crystal, symmetry, method, result
Sr3P2S8, "P-3m1, no. 164", r2SCAN+rVV10, ρ 3.17 g/cc; signed distance to the hull of all other phases (positive above) 46 meV/atom; cohesive energy per atom 4.27 eV per atom
Co3TaO6, "P1, no. 1", r2SCAN+U, ρ 7.13 g/cc
Hg2OI, "P2/m, no. 10", r2SCAN+D4, ρ 8.50 g/cc; signed distance to the hull of all other phases (positive above) 10 meV/atom
NdFeCuGe2, "I-4m2, no. 119", r2SCAN meta-GGA, ρ 7.71 g/cc; DOS at the Fermi level 0.446 per eV per atom
CsCrO2, "Pnma, no. 62", r2SCAN meta-GGA, ρ 4.79 g/cc; signed distance to the hull of all other phases (positive above) 147 meV/atom; cohesive energy per atom 4.35 eV per atom; DOS at the Fermi level 0.22 per eV per atom
Hf9Zr4Fe23, "Amm2, no. 38", r2SCAN meta-GGA, ρ 10.00 g/cc; signed distance to the hull of all other phases (positive above) 40 meV/atom; cohesive energy per atom 5.40 eV per atom; DOS at the Fermi level 0.52 per eV per atom
CsAgBr3, I4/mmm, r2SCAN meta-GGA, ρ 4.92 g/cc; signed distance to the hull of all other phases (positive above) -31 meV/atom; cohesive energy per atom 2.61 eV per atom; DOS at the Fermi level 0.18 per eV per atom
Mn3GaC, "R-3m, no. 166", DFT (PBE), ρ 7.30 g/cc; signed distance to the hull of all other phases (positive above) 3 meV/atom; cohesive energy per atom 4.55 eV per atom; DOS at the Fermi level 0.74 per eV per atom
Cs2PtAs4, "P4_2/mmc, no. 131", r2SCAN meta-GGA, ρ 5.20 g/cc; cohesive energy per atom 3.01 eV per atom; DOS at the Fermi level 0.345 per eV per atom
WBeB, "Pnma, no. 62", DFT (PBE), ρ 11.79 g/cc; signed distance to the hull of all other phases (positive above) 10 meV/atom; cohesive energy per atom 6.43 eV per atom; DOS at the Fermi level 0.31 per eV per atom
Ca2MgZn3, P4132, r2SCAN meta-GGA, ρ 3.91 g/cc; cohesive energy per atom 1.95 eV per atom; DOS at the Fermi level 0.544 per eV per atom
Sc2Pd2In, "Immm, no. 71", r2SCAN meta-GGA, ρ 7.17 g/cc; signed distance to the hull of all other phases (positive above) 75 meV/atom; cohesive energy per atom 4.52 eV per atom; DOS at the Fermi level 0.58 per eV per atom